DFT results

[r2SCAN+rVV10] GeP [R-3m], at 600 K: phonon thermal conductivity (κ_ph) = 21 W/(m K), isotopically pure κ_ph = 23 W/(m K), lattice thermal conductivity κ_L for 100 nm grains = 11 W/(m K), thermal diffusivity of the lattice = 11 mm²/s, constant-volume heat capacity = 1.83 MJ/(m³ K), C_v-weighted anharmonic phonon linewidth as % of frequency = 0.85
[HSE06+SOC] Hg2CdS3 [Cmc21], holes: Seebeck coefficient at 600 K and a carrier concentration of 1e+18 cm⁻³ = 649 μV/K, Seebeck coefficient at 600 K and a carrier concentration of 1e+19 cm⁻³ = 452 μV/K, Seebeck coefficient at 600 K and a carrier concentration of 1e+20 cm⁻³ = 260 μV/K, Seebeck coefficient at 600 K and a carrier concentration of 1e+21 cm⁻³ = 104 μV/K
[r2SCAN meta-GGA] Li2WO6Te [P21/c] (remark: without LO-TO splitting): top zone-centre optical mode = 957 cm-1
[r2SCAN meta-GGA] sulfohalite (Na6S2O8ClF): convex hull distance ΔE_hull = 0.0 meV/atom, cohesive energy = 4.17 eV per atom, mass per unit volume = 2.53 g cm⁻³ [experiment: density 2.48 g/cm³ (sulfohalite, calculated from measured cell, X-ray density)]
[HSE06+SOC] TiPb2O4 [Pnma], holes: Seebeck coefficient at 900 K and a carrier concentration of 1e+18 cm⁻³ = 747 μV/K, Seebeck coefficient at 900 K and a carrier concentration of 1e+19 cm⁻³ = 548 μV/K, Seebeck coefficient at 900 K and a carrier concentration of 1e+20 cm⁻³ = 351 μV/K, Seebeck coefficient at 900 K and a carrier concentration of 1e+21 cm⁻³ = 164 μV/K
[r2SCAN meta-GGA] YCuSi [P63/mmc]: one-dimensional rms displacement of Y atoms at 298 K = 0.078 Å, one-dimensional rms displacement of Cu atoms at 298 K = 0.088 Å, one-dimensional rms displacement of Si atoms at 298 K = 0.080 Å
[r2SCAN meta-GGA] Bi2MgTiO6 [P1]: maximum e_33 over all directions = 3.61 C m⁻², largest longitudinal piezoelectric modulus d = 62.4 pC/N, max. piezo charge constant d (shear mode) = 96.2 pC/N, magnitude of d_h = 38.2 pC/N, effective g_33 along the optimum direction = 271 mV m/N, largest squared thickness coupling factor = 38.2 %
[r2SCAN meta-GGA] Cu2ZnSnS4 [I-4]: average linear coefficient of thermal expansion (CTE) at 100 K = 4.5 ppm/°C, average linear coefficient of thermal expansion (CTE) at 200 K = 8.5 ppm/°C, average linear coefficient of thermal expansion (CTE) at 300 K = 9.8 ppm/°C, average linear coefficient of thermal expansion (CTE) at 400 K = 10.4 ppm/°C, average linear coefficient of thermal expansion (CTE) at 500 K = 10.6 ppm/°C, average linear coefficient of thermal expansion (CTE) at 700 K = 10.9 ppm/°C
[HSE06+SOC] PtK2 [Fm-3m], holes (remark: The holes are so heavy that they may hop rather than move in bands, which the calculation assumes): maximum power factor divided by relaxation time at 300 K = 10 ×10¹⁰ W/(m K² s), maximum power factor divided by relaxation time at 600 K = 8.8 ×10¹⁰ W/(m K² s), maximum power factor divided by relaxation time at 900 K = 7.5 ×10¹⁰ W/(m K² s)
[r2SCAN meta-GGA] BiCaSbO6 [P-31c]: one-dimensional rms displacement of Ca atoms at 298 K = 0.085 Å, one-dimensional rms displacement of Bi atoms at 298 K = 0.070 Å, one-dimensional rms displacement of Sb atoms at 298 K = 0.068 Å, one-dimensional rms displacement of O atoms at 298 K = 0.088 Å
[r2SCAN+SOC] Cs2PdF6 [Fm-3m], electrons (remark: The electrons are so heavy that they may hop rather than move in bands, which the calculation assumes): Seebeck coefficient at 300 K and a carrier concentration of 1e+18 cm⁻³ = -741 μV/K, Seebeck coefficient at 300 K and a carrier concentration of 1e+19 cm⁻³ = -543 μV/K, Seebeck coefficient at 300 K and a carrier concentration of 1e+20 cm⁻³ = -346 μV/K, Seebeck coefficient at 300 K and a carrier concentration of 1e+21 cm⁻³ = -155 μV/K
[r2SCAN meta-GGA] ZnCu2GeSe2S2 [Fmm2], at T = 600 K: a-axis κ_ph within one 100 nm crystallite = 1.8 W/(m K), lattice thermal conductivity along the b axis within a single 100 nm grain = 1.9 W/(m K), lattice thermal conductivity along the c axis within a single 100 nm grain = 1.4 W/(m K)